Calculations on AlEuF<sub>6</sub> in Fm-3m with hybrid DFT (HSE06) yield a calculated band gap of 5.19 eV.